[HSE06 hybrid DFT] monoclinic SrMoSiO5 (space group C2/c, monoclinic): ε_inf = 6.48, n = 2.54, birefringence δ = 1.628, below-gap reflectance = 0.190, αel = 15.8 Å³ per formula unit
[r2SCAN meta-GGA] monoclinic SnTaNbO6 (space group Cm, monoclinic) (remark: has imaginary modes): ε_inf = 4.79, n = 2.19, birefringence δ = 0.228, below-gap reflectance = 0.139, αel = 17.8 Å³ per formula unit, highest longitudinal-optic (LO) polar mode frequency = 883 cm-1
[HSE06 hybrid DFT] monoclinic TeSe4 (space group Cc, monoclinic): ε_inf = 9.59, n = 3.10, birefringence δ = 0.937, below-gap reflectance = 0.262, αel = 28.5 Å³ per formula unit
[HSE06 hybrid DFT] monoclinic Sr3W2O9 (space group C2/c, monoclinic): ε_inf = 4.09, n = 2.02, birefringence δ = 0.110, below-gap reflectance = 0.114, αel = 21.9 Å³ per formula unit
[r2SCAN and r2SCAN+rVV10] hexagonal Na3Sr3GaAs4 (space group P63mc, hexagonal): ε_inf = 7.32, ionic contribution to the dielectric constant = 6.99, n = 2.71, birefringence δ = 0.144, below-gap reflectance = 0.212, αel = 48.2 Å³ per formula unit
[HSE06 hybrid DFT] tetragonal KO3 (potassium ozonide) (space group I4/mcm, tetragonal): ε_inf = 2.24, n = 1.50, birefringence δ = 0.198, below-gap reflectance = 0.039, αel = 4.57 Å³ per formula unit
[HSE06 hybrid DFT] orthorhombic Sr5P4 (space group Cmce, orthorhombic): ε_inf = 7.07, n = 2.66, birefringence δ = 0.027, below-gap reflectance = 0.205, αel = 39.6 Å³ per formula unit
[HSE06 hybrid DFT] monoclinic BaLaMnN4 (space group P21/m, monoclinic): ε_inf = 5.39, n = 2.32, birefringence δ = 0.177, below-gap reflectance = 0.158, αel = 16.7 Å³ per formula unit
[HSE06 hybrid DFT] monoclinic Lu2WO6 (space group P2/c, monoclinic): ε_inf = 4.34, n = 2.08, birefringence δ = 0.089, below-gap reflectance = 0.124, αel = 13.5 Å³ per formula unit
[HSE06 hybrid DFT] monoclinic SrCa2CoF8 (space group P2/m, monoclinic): ε_inf = 2.22, n = 1.49, birefringence δ = 0.008, below-gap reflectance = 0.039, αel = 11.0 Å³ per formula unit
[r2SCAN and r2SCAN+rVV10] cubic sodium antimonide: ε_inf = 7.95, ionic contribution to the dielectric constant = 12.2, n = 2.82, birefringence δ = 0.000, below-gap reflectance = 0.227, αel = 17.1 Å³ per formula unit
[r2SCAN meta-GGA] orthorhombic Ho2SiO4Se (space group Pbcm, orthorhombic): ε_inf = 4.77, ionic contribution to the dielectric constant = 13.9, n = 2.18, birefringence δ = 0.027, below-gap reflectance = 0.138, αel = 14.7 Å³ per formula unit
[HSE06 hybrid DFT] monoclinic Zn2Ge2AsP3 (space group C2, monoclinic): ε_inf = 10.2, n = 3.20, birefringence δ = 0.043, below-gap reflectance = 0.274, αel = 29.5 Å³ per formula unit
[r2SCAN+U+rVV10 and PBEsol+U] orthorhombic VS2 (vanadium disulfide) (space group Fmm2, orthorhombic): ε_inf = 16.6, ionic contribution to the dielectric constant = 0.09, n = 4.07, birefringence δ = 1.929, below-gap reflectance = 0.367, αel = 10.8 Å³ per formula unit
[HSE06 hybrid DFT] rhombohedral CaMnIn4S8 (space group R3m, rhombohedral): ε_inf = 6.03, n = 2.46, birefringence δ = 0.049, below-gap reflectance = 0.177, αel = 49.4 Å³ per formula unit
[HSE06 hybrid DFT] trigonal BaSrCaMgSi2O8 (space group P3m1, trigonal): ε_inf = 3.07, n = 1.75, birefringence δ = 0.040, below-gap reflectance = 0.075, αel = 17.4 Å³ per formula unit
[r2SCAN meta-GGA] orthorhombic antiperovskite Ca3AsN: ε_inf = 7.37, ionic contribution to the dielectric constant = 17.3, n = 2.72, birefringence δ = 0.012, below-gap reflectance = 0.213, αel = 17.3 Å³ per formula unit
[r2SCAN and r2SCAN+rVV10] trigonal Pb2Fe(CN)6 (lead ferrocyanide) (space group P-3, trigonal): ε_inf = 4.00, ionic contribution to the dielectric constant = 7.45, n = 2.00, birefringence δ = 0.103, below-gap reflectance = 0.111, αel = 27.6 Å³ per formula unit
[r2SCAN and r2SCAN+rVV10] monoclinic Rb2Te5 (space group C2/m, monoclinic): ε_inf = 11.8, ionic contribution to the dielectric constant = 8.08, n = 3.44, birefringence δ = 1.243, below-gap reflectance = 0.302, αel = 50.9 Å³ per formula unit
[r2SCAN meta-GGA] NaHoS2 (space group R-3m): ε_inf = 4.78, ionic contribution to the dielectric constant = 7.73, n = 2.19, birefringence δ = 0.267, below-gap reflectance = 0.139, αel = 11.9 Å³ per formula unit
[r2SCAN+U and HSE06] monoclinic BaCr(AsO4)2 (space group C2/m, monoclinic): ε_inf = 3.72, ionic contribution to the dielectric constant = 9.65, n = 1.93, birefringence δ = 0.218, below-gap reflectance = 0.101, αel = 19.3 Å³ per formula unit
[HSE06 hybrid DFT] NASICON-type Na4Zr2Ge3O12: ε_inf = 2.98, n = 1.73, birefringence δ = 0.045, below-gap reflectance = 0.071, αel = 27.6 Å³ per formula unit
[r2SCAN meta-GGA] cubic TiFeRuSi (space group F-43m, cubic): ε_inf = 26.0, ionic contribution to the dielectric constant = 25.6, n = 5.10, birefringence δ = 0.000, below-gap reflectance = 0.452, αel = 10.5 Å³ per formula unit
[r2SCAN and r2SCAN+rVV10] orthorhombic Sr2BiGaS5 (space group Cmc21, orthorhombic): ε_inf = 6.25, ionic contribution to the dielectric constant = 13.9, n = 2.50, birefringence δ = 0.216, below-gap reflectance = 0.184, αel = 33.1 Å³ per formula unit